Calculated properties

crystal; space group; system; method; result
SrAg2NiF6; P21/c; (1 0 -1)-oriented surface, F termination above F, F and Ag, from the bulk band edges; HSE; electron affinity (EA) 3.09 eV
LaOs4B4; P42/n; (1 1 0)-oriented surface, La termination above B and, on the other side, B termination above Os; r²SCAN; "average surface energy of the two slab faces 2.26 J/m²; isotropic part of the mean tensile surface stress -0.4 N/m"
Ti2Ir2BiAs; Pm; Sn_As defect, 1b position, fractional coordinates 0.62, 0.5, 0.39, optimal growth conditions for forming the defect; r²SCAN with HSE06 band edges; "formation energy at the VBM for charge state 0 0.09 eV; formation energy at the VBM for charge state -1 0.10 eV"
CaCuSb; P63/mmc; substitutional vanadium impurity at the Cu site, defect formation energy minimized over growth conditions; r²SCAN with HSE06 band edges; E_form (EF at midgap) 1.50 eV
La4Al2O9; P21/c; Zr on La's site, site 4e at 0.47 0.58 0.19, in the growth that favours it most; r²SCAN with HSE06 band edges; E_form (EF at midgap) -0.21 eV
CdSnAsP; I212121; (1 1 0)-oriented surface, CdSnP2 termination above CdSnAs2, from the bulk band edges; r²SCAN+rVV10; ionization potential (IP) 5.21 eV
Zn0.75Cd0.25Se; P63mc; random solid solution; r²SCAN+rVV10; "enthalpy of mixing 10.0 meV atom⁻¹; interaction parameter Ω 0.106 eV per shared site; D_calc 5.44 g cm⁻³; relative volume of mixing ΔV_mix/V_Vegard -0.2 %"
B4 ZnO; -; V_Zn^{0} defect, Zn-rich conditions; r²SCAN; unrelaxed formation energy E_f 6.67 eV